First-principles data

Mg2SeS (P4/mmm) by HSE06 (remark: doubtful: it includes the strain energy of another functional's geometry) => ΔH_mix relative to MgSe (Fm-3m) and MgS (Fm-3m) 22.15 meV per atom
Mg4Se3S (Pm-3m, #221) by AM05 (remark: doubtful: it includes the strain energy of another functional's geometry) => ΔH_mix relative to MgSe (Fm-3m) and MgS (Fm-3m) 15.29 meV per atom